Simulation summary

Si4As3NO2 [P1]
functional: r2SCAN
mean electron mass: 0.51 electron masses

InLiF3 [P-1]
functional: HISS+SOC
mean electron mass: 0.82 electron masses

As2O3 [C2], sheet, 2 layers
functional: BEEF-vdW
mean electron mass: 2.36 electron masses

Sr5N2S2 [C2/m]
functional: PBEsol
mean electron mass: 0.28 electron masses